Simulation summary

r²SCAN with half a core hole run on low-density amorphous structure of InGaZnO4 at 5.24 grams per cubic centimetre, O atom (neighbours Ga at 1.87 Å (which has 4 O), Zn at 1.89 Å (3 O), Zn at 2.06 Å (4 O), Zn at 2.12 Å (4 O); 3.26 Å from the defect) at an O vacancy (charge +2; the missing O was bonded to 2 Ga and 2 Zn; nearest metals Zn at 1.8 Å, Zn at 2.5 Å, Ga at 2.5 Å, Ga at 2.6 Å and Zn at 3.5 Å) (remark: such values missed their lab check; a learned potential made the glass; includes a lasting rearrangement of the glass) finished: O K-edge absorption onset shift relative to the same atom without the defect = -0.08 eV, O K-edge XANES centroid shift (same atom, with defect minus without) = 0.38 eV